* (2×1) Si(100) with H on every dimer atom, one each, etch step H2O2(g) → H2O (near the surface, with no covalent bond to it) + O (on the site's own Si and its neighbour Ge), with the surface's Si-Ge (the named bond) parted (the first reaction of H2O2 near the Si-Ge dimer bond of (*Ge)2(*GeH)SiH; Ge in place of three of the site's Si neighbours), 1.18 nm² surface cell: transition-state theory on HSE06-D3(BJ)//r²SCAN+rVV10 with a ωB97M-V cluster correction (remark: r2SCAN+rVV10 missed its lab check on barriers; another bond may react more easily) log10 of the rate of crossing the barrier in s⁻¹ (from the gas at 1 Torr, per free site, 25 °C) -15.9, log10 of the rate of crossing the barrier in s⁻¹ (from the gas at 1 Torr, per free site, 250 °C) -8.0, log10 of the rate of crossing the barrier in s⁻¹ (from the gas at 1 Torr, per free site, 600 °C) -3.6, log10 of the rate constant of crossing the barrier in s⁻¹ (from the adsorbed state, 25 °C) -9.4, log10 of the rate constant of crossing the barrier in s⁻¹ (from the adsorbed state, 250 °C) -0.3
* SiO₂(101) surface in the α-cristobalite phase with a silanol number of 4.9 OH/nm² (single silanols), etch step (*O)2HfF2 + H2O(g) → (*O)HfF2(OH) + *OH (H2O breaking the Hf-O back bond; once the site has reacted with 1 HF; Hf in place of the reacting Si atom; the site also has a dative bond to *OH), 1.63 nm² surface cell: transition-state theory on HSE06-D3(BJ)//r²SCAN+rVV10 (remark: r2SCAN+rVV10 missed its lab check on barriers) log10 of the rate of crossing the barrier in s⁻¹ (from the gas at 1 Torr, per free site, 250 °C) 0.8, log10 of the rate of crossing the barrier in s⁻¹ (from the gas at 1 Torr, per free site, 600 °C) 1.4, log10 of the rate constant of crossing the barrier in s⁻¹ (from the adsorbed state, 25 °C) -3.4, log10 of the rate constant of crossing the barrier in s⁻¹ (from the adsorbed state, 250 °C) 3.3, log10 of the rate constant of crossing the barrier in s⁻¹ (from the adsorbed state, 600 °C) 6.9
* Si(001) 2×1 surface, H-terminated away from the reaction site, with one Ge atom immediately beneath the site, reaction SiHCl3(g) → SiHCl2* + Cl* (dissociative adsorption) at the two atoms of one dimer (bare Si and bare Si), 2.36 nm² surface cell: transition-state theory on rev-vdW-DF2//r²SCAN+rVV10 (remark: r2SCAN+rVV10 missed its lab check on barriers) log10 of the rate of crossing the barrier in s⁻¹ (from the gas at 1 Torr, per free site, 400 °C) 1.8, log10 of the rate of crossing the barrier in s⁻¹ (from the gas at 1 Torr, per free site, 600 °C) 1.7, log10 of the rate of crossing the barrier in s⁻¹ (from the gas at 1 Torr, per free site, 800 °C) 1.7, log10 of the rate of crossing the barrier in s⁻¹ (from the gas at 1 Torr, per free site, 1000 °C) 1.7, log10 of the rate constant of crossing the barrier in s⁻¹ (from the adsorbed state, 400 °C) 10.4, log10 of the rate constant of crossing the barrier in s⁻¹ (from the adsorbed state, 600 °C) 10.7